Calculations on *Rh(CO)4 → *Rh(CO)3 + *CO on Rh(111) (CO precoverage 4.0 nm⁻²) (supercell area of 1.01 nm²) with harmonic transition-state theory on rev-vdW-DF2 (remark: this method missed its lab check on clean surfaces' barriers; a ligand is bound by another atom than usual) yield a log10 k_fwd (s⁻¹) at 200 °C of 11.5, a log10 k_fwd (s⁻¹) at 300 °C of 11.8 and a log10 k_fwd (s⁻¹) at 400 °C of 12.0. Calculations on a substrate-free layer, 0.35 nm thick, parallel to the (10-10) plane of VSi2 [P6222] (5 atomic planes thick, silicon outermost on each side, initially 0.64 Å from the silicon plane beneath, conduction along [1-210] at 300 K) with RPBE on rescaled r²SCAN geometries (remark: not checked against measurements; functionals differ widely on its moments) yield a ballistic electrical conductance per unit width with a rigid -0.2 eV shift of the Fermi level of 3.29 G₀/nm, a ballistic electrical conductance per unit width with a rigid -0.1 eV shift of the Fermi level of 3.20 G₀/nm, a ballistic electrical conductance per unit width with a rigid +0.1 eV shift of the Fermi level of 2.60 G₀/nm and a ballistic electrical conductance per unit width with a rigid +0.2 eV shift of the Fermi level of 3.03 G₀/nm. With r²SCAN+rVV10, we obtain for Ba-substituted polar orthorhombic HfO2 with Ba on 3.12% of cation sites and 1.56% of the O sites vacant to compensate it ((001)-oriented film at +3% biaxial strain, single Hf31BaO63 special quasirandom structure) a V/N_cation of 34.94 Å^3, an average polar anion displacement relative to the fluorite structure of 0.237 angstrom and a mean in-plane stress (tensile positive) of 10.4 GPa. With CCSD(T)//ωB97X-D3(BJ), we obtain for the gas-phase dissociative ionization e⁻ + SnH2Me2 → SnHMe2 + H⁺ + 2 e⁻ (remark: not checked against measurements) an Eth (thermochemical, 0 K) of 16.86 eV. With CCSD(T)//ωB97X-D3(BJ), we obtain for dissociative electron ionisation of an isolated MnO(OH) molecule into Mn(OH)⁺, atomic oxygen and 2 outgoing electrons (remark: not checked against measurements) an Eth (thermochemical, 0 K) of 11.62 eV. With PBE0-D3(BJ)//ωB97X-D3(BJ), we obtain for gaseous Ni(OMe)⁻ (triplet, anion of: methoxonickel) (remark: the singlet is spin-contaminated, so the true gap is probably about twice this; a ground state's spin is unsure) a triplet-to-singlet electronic energy change of 0.21 eV. With r²SCAN+rVV10, we obtain for the reaction Si-O + H2O → Si-OH + H-O of one molecule with one Si-O bond in non-crystalline Na2Si2O5 (at one 1.57 Å bond picked for a low transition state, with the attacked Si bonded to 4 O, and the leaving O to 1 Si and 3 Na at angles of 92°, 100° and 147° to the bond, with the molecule beside it, before it reacts) (remark: a learned potential made the glass; other bonds change too) a net Bader charge of the silicon atom under attack of 3.22 e, a partial charge (Bader) on the leaving O of -1.60 e, a partial charge (Bader) on the molecule's O of -1.33 e and a transferred-H Bader charge of 0.64 e. With LAK ΔSCF on r²SCAN geometries, we obtain for an In atom (with a share of the trapped electrons; neighbours O at 2.20, 2.22, 2.23, 2.41 and 2.61 Å; nearest metal Ga at 2.82 Å; 6.3 Å from the defect) at an O vacancy holding one H (charge -1; as H on metal; the missing O was bonded to 3 In and 1 Ga; nearest metals Ga at 2.0 Å, In at 2.3 Å, In at 2.3 Å, In at 2.8 Å and Zn at 3.5 Å) in amorphous oxide with a metal composition of In:Ga:Zn = 3:2:1 (remark: not checked against measurements; a learned potential made the glass; it may ionize in a larger cell; metals trap two of the electrons, and in HSE06 such forms are almost never as stable as charge +1; includes a lasting rearrangement of the glass; without the cell's charged background, about 0.2 eV higher per unit of positive charge) a XPS chemical shift ΔEb of the In 3d level relative to its mean in the defect-free film of -0.84 eV.